First-principles data

compound; space group; case; functional; result; lab value
hexagonal FeTe; -; uniaxially strained by +0.5% along [0001]; PBE+rVV10L; "density of electronic states g(E) within roughly 0.2 eV on either side of the Fermi level 0.832 states/eV per atom; avg. Fermi velocity vF 3.481 10⁵ m/s; electron spin polarization in an energy window around EF -8.93 %; highest spin moment of any atom 1.550 μB"; unstrained FeTe (P4/nmm): ordered moment 2 μB (for Fe)
Cu₂MgS₂Se; No. 156; -; PBEsol; density of electronic states g(E) within roughly 0.2 eV on either side of the Fermi level 0.709 states/eV per atom; -
VMnNi6; Pmm2; -; PBEsol; "density of electronic states g(E) within roughly 0.2 eV on either side of the Fermi level 0.855 states/eV per atom; electron spin polarization in an energy window around EF 6.41 %; highest spin moment of any atom 2.867 μB"; -
ordered Hf₀.₇₅Zr₀.₂₅N; No. 139; under biaxial strain of +2.4% in the (110) plane, other dimensions fixed; PBE; "density of electronic states g(E) within roughly 0.2 eV on either side of the Fermi level 0.331 states/eV per atom; energy relative to the unstrained structure 24.30 meV/atom; mean biaxial stress (tension positive) 13.27 GPa"; -
Ti₅Nb intermetallic; No. 47; biaxial ε∥ = -1.2%, (010) plane; optB88-vdW; "density of electronic states g(E) within roughly 0.2 eV on either side of the Fermi level 1.700 states/eV per atom; energy relative to the unstrained structure 0.000 meV/atom; mean biaxial stress (tension positive) -0.471 GPa"; -
GeIr₃Si₂Ti₃; No. 189; 12 GPa; LDA; density of electronic states g(E) within roughly 0.2 eV on either side of the Fermi level 0.672 states/eV per atom; -
FeNiB (iron nickel boride); No. 69; uniaxially strained by +1.5% along [001]; PBEsol; "density of electronic states g(E) within roughly 0.2 eV on either side of the Fermi level 0.846 states/eV per atom; electron spin polarization in an energy window around EF -3.35 %; highest spin moment of any atom 1.578 μB; energy relative to the unstrained structure 1.891 meV/atom; σ (uniaxial, tension positive) 4.562 GPa"; -
Zr₂Fe intermetallic; No. 140; -; rev-vdW-DF2; density of electronic states g(E) within roughly 0.2 eV on either side of the Fermi level 0.988 states/eV per atom; -